Calculated properties

At the r2SCAN0 level, Ba9Ca17SnO27 (P3m1, no. 156) (nonmagnetic calculation) shows an E_f of -2.88 eV per atom.